When MnAu8In2 (Immm) is calculated with r2SCAN, the average volume of manganese atoms by Bader partitioning is 11.1 Å^3, the average volume of gold atoms by Bader partitioning is 20.0 Å^3 and the average volume of indium atoms by Bader partitioning is 17.8 Å^3.

We ran r2SCAN+rVV10 on Cs₂Hg₂GeI₄ (I4/mmm) and found that its average volume of cesium atoms by Bader partitioning is 37.1 Å^3, its average volume of mercury atoms by Bader partitioning is 34.1 Å^3, its average volume of germanium atoms by Bader partitioning is 19.4 Å^3 and its average volume of iodine atoms by Bader partitioning is 46.1 Å^3.

We ran r2SCAN+rVV10 on Sr₃Cu₂Cd₂Sb₄ (P3̄m1) and found that its average volume of strontium atoms by Bader partitioning is 20.0 Å^3, its average volume of copper atoms by Bader partitioning is 20.4 Å^3, its average volume of cadmium atoms by Bader partitioning is 23.3 Å^3 and its average volume of antimony atoms by Bader partitioning is 39.0 Å^3.

We ran r2SCAN on Ti₂Si (P6₃/mmc) and found that its average volume of titanium atoms by Bader partitioning is 11.6 Å^3 and its average volume of silicon atoms by Bader partitioning is 21.7 Å^3.